Computed values

Compound & Space group & Theory & Electron band mass [m₀] \\
\hline
Al$_2$HfO$_6$Sr & R32 & r2SCAN meta-GGA & 0.72 \\